DFT results

hybrid DFT (HSE06) run on ZnTe (zinc telluride) (P6_422), (11-20)-plane biaxial strain: -1.2% finished: min. optical phonon freq. at Γ (imag. as negative) = 50.30 cm^-1
DFT-PBEsol run on LiIrO2 (lithium iridium oxide) (R-3m) finished: bulk modulus B = 124 GPa